Within DFT (PBEsol), zinc-blende CdSe is found to have a VRH shear modulus G of 15.63 GPa, an E_Hill of 42.66 GPa, an elastic constant C11 of 64.49 GPa, an elastic constant C12 of 46.50 GPa, an elastic constant C44 of 22.63 GPa and an ω_max(Γ) of the simulation cell of 183.5 cm^-1. In the lab, CdSe (F-43m) shows a Young's modulus of 53 GPa (film, on GaSb (211)B substrate, nanoindentation). In the lab, CdSe (P63mc) shows a shear modulus of 15.3 GPa.
GeNiZr (P63mc, no. 186) was studied in PET-OMat-S (machine-learned potential), where its VRH shear modulus G equals 81.60 GPa, its E_Hill equals 204.9 GPa, its elastic constant C11 equals 253.2 GPa, its elastic constant C12 equals 103.0 GPa, its elastic constant C13 equals 87.78 GPa and its elastic constant C33 equals 203.4 GPa.
AgBaS3Y (Cmcm, no. 63) was studied in PET-OMAD-S (machine-learned potential), where its VRH shear modulus G equals 28.06 GPa, its E_Hill equals 71.91 GPa, its VRH Poisson's ratio equals 0.281, its longitudinal sound velocity vl (polycrystalline) equals 4.253 km/s, its speed of sound (shear waves, polycrystal) equals 2.347 km/s and its ΘD (elastic) equals 272.3 K.
Within PET-MAD-S 1.6 (machine-learned potential), MgZr3 (Cmcm, no. 63) is found to have a VRH shear modulus G of 28.13 GPa, an E_Hill of 74.32 GPa, a VRH Poisson's ratio of 0.321, a longitudinal sound velocity vl (polycrystalline) of 4.449 km/s, a speed of sound (shear waves, polycrystal) of 2.284 km/s and a ΘD (elastic) of 268.0 K.
LiCu2Ge (Fm-3m) was studied in PET-OMAD-S (machine-learned potential), where its VRH shear modulus G equals 37.24 GPa, its E_Hill equals 99.20 GPa, its elastic constant C11 equals 111.4 GPa, its elastic constant C12 equals 91.84 GPa, its elastic constant C44 equals 82.95 GPa and its VRH Poisson's ratio equals 0.332.
Ag2CsFrTe2 (P-3m1, no. 164) was studied in PET-MAD-S 1.6 (machine-learned potential), where its VRH shear modulus G equals 11.34 GPa, its E_Hill equals 29.33 GPa, its elastic constant C11 equals 49.88 GPa, its elastic constant C12 equals 26.12 GPa, its elastic constant C13 equals 11.26 GPa and its elastic constant C33 equals 29.45 GPa.
Within DFT-LDA, Al4As2NSb (I-4, no. 82) is found to have a VRH shear modulus G of 46.28 GPa, an E_Hill of 117.9 GPa, an elastic constant C11 of 130.6 GPa, an elastic constant C12 of 64.73 GPa, an elastic constant C13 of 67.14 GPa and an elastic constant C33 of 121.9 GPa.
Co3Cr2MoPt3Ta3 (P-1, no. 2) was studied in PET-OMat-S (machine-learned potential), where its VRH shear modulus G equals 106.2 GPa, its E_Hill equals 273.5 GPa, its ω_max(Γ) of the simulation cell equals 255.3 cm^-1, its ΔE_mix vs. Pmmm TaMoCoPt and Pmmm TaCrCoPt equals 8.612 meV atom⁻¹, its VRH Poisson's ratio equals 0.287 and its longitudinal sound velocity vl (polycrystalline) equals 4.920 km/s.
MgMo2Pt3 (P4/mmm, no. 123) was studied in SevenNet-l3i5 (machine-learned potential), where its VRH shear modulus G equals 67.00 GPa, its E_Hill equals 180.4 GPa, its elastic constant C11 equals 312.5 GPa, its elastic constant C12 equals 113.7 GPa, its elastic constant C13 equals 151.4 GPa and its elastic constant C33 equals 298.6 GPa.
LaLiRhSb (F-43m, no. 216) was studied in optB88-vdW, where its VRH shear modulus G equals 38.04 GPa, its E_Hill equals 99.59 GPa, its elastic constant C11 equals 137.8 GPa, its elastic constant C12 equals 61.46 GPa and its elastic constant C44 equals 37.96 GPa.
Within SevenNet-0 (machine-learned potential), Ca2CdSTe2 (Immm, no. 71) is found to have a VRH shear modulus G of 19.04 GPa, an E_Hill of 49.58 GPa, a VRH Poisson's ratio of 0.302, a longitudinal sound velocity vl (polycrystalline) of 3.826 km/s, a speed of sound (shear waves, polycrystal) of 2.038 km/s and a ΘD (elastic) of 220.8 K.
Within DFT (r2SCAN), Al2As2GaP (Imm2, no. 44) is found to have a VRH shear modulus G of 48.28 GPa, an E_Hill of 120.5 GPa, a VRH Poisson's ratio of 0.248, an empirical Vickers hardness estimate of 7.290 GPa and a longitudinal sound velocity vl (polycrystalline) of 6.131 km/s.